Compound; Symmetry; System; Method; Result
Hf3SnO8; I-42m; +3.6% biaxial strain parallel to (001), zero out-of-plane strain; PET-OMat-S (machine-learned potential); "elastic strain energy 46.68 meV per atom; half-trace of the in-plane stress tensor (compression negative) 16.87 GPa"
AcSCl; F-43m; (111) in-plane biaxial strain of +1%; GGA-PBEsol; "elastic strain energy 1.231 meV per atom; half-trace of the in-plane stress tensor (compression negative) 0.739 GPa"
AlB2-type zirconium diboride; P6/mmm; -2.4% [1-100] uniaxial strain; SevenNet-l3i5 (machine-learned potential); "elastic strain energy 7.354 meV per atom; stress along the uniaxial loading direction (positive for tension) -9.537 GPa"
TaPt; Pmma; -2% uniaxial strain along [001]; MACE-MPA-0 (machine-learned potential); "elastic strain energy 6.716 meV per atom; stress along the uniaxial loading direction (positive for tension) -6.626 GPa"
cristobalite-type aluminium phosphate; I-4; +2.25% strain along [100], no Poisson relaxation; GAM; "elastic strain energy 1.128 meV per atom; stress along the uniaxial loading direction (positive for tension) 1.663 GPa"
ScAlPAs; R3m; +1% biaxial strain parallel to (11-20), zero out-of-plane strain; GGA-PBEsol; "elastic strain energy 2.338 meV per atom; half-trace of the in-plane stress tensor (compression negative) 1.529 GPa"
La4N2S3; C2/c; +3% strain along [010], no Poisson relaxation; r²SCAN; "elastic strain energy 8.811 meV per atom; stress along the uniaxial loading direction (positive for tension) 3.723 GPa"
thortveitite-type scandium pyrogermanate; -; (100) in-plane biaxial strain of -1.5%; GGA-PBEsol; "elastic strain energy 3.108 meV per atom; half-trace of the in-plane stress tensor (compression negative) -2.677 GPa"